Simulation summary

Formula; Symmetry; Functional; Calculated energy band gap [eV]
Sr-Mg-Au compound SrMg2Au; Cmcm; DFT-PBEsol; 0.00